First-principles data

- a-Zr0.69Sc0.31Ox: DFT-r2SCAN (remark: a learned potential made the glass) ε(0) 21.4
- amorphous Sb30Te47Se23: r²SCAN with HSE06's shift (remark: a learned potential made the glass) index of refraction (n) for 1550 nm light 4.572
- a-La0.5Hf0.34Zr0.16Ox: r²SCAN+rVV10 (remark: a learned potential made the glass) mass density 7.103 g/cm^3, Young's modulus 100 GPa, ⟨CN_cation⟩ 6.57, mean bond distance 2.308 Å, ΔE_f -3.74 eV atom⁻¹
- a-Si0.65La0.18Al0.17Ox: DFT-r2SCAN (remark: a learned potential made the glass) calculated band gap including tail states 4.38 eV
- Co0.68P0.2B0.12 metallic glass: DFT-r2SCAN (remark: a learned potential made the glass) mass density 7.698 g/cm^3, mean coordination number ⟨r⟩ 11.4, mean bond distance 2.407 Å, ΔE_f -0.140 eV atom⁻¹
- a-S0.61Ge0.21Si0.18: r²SCAN with HSE06's shift (remark: a learned potential made the glass) index of refraction (n) for 1550 nm light 2.166
- a-Ge0.48Te0.3As0.14Se0.08: r²SCAN+rVV10 (remark: a learned potential made the glass) mass density 5.301 g/cm^3, Young's modulus 33.7 GPa, mean coordination number ⟨r⟩ 3.12, mean bond distance 2.594 Å, ΔE_f 0.0548 eV atom⁻¹
- amorphous Si61Y39 oxynitride with 20% N: r²SCAN with HSE06's shift (remark: a learned potential made the glass) calculated Tauc gap 5.04 eV, index of refraction (n) for 633 nm light 1.813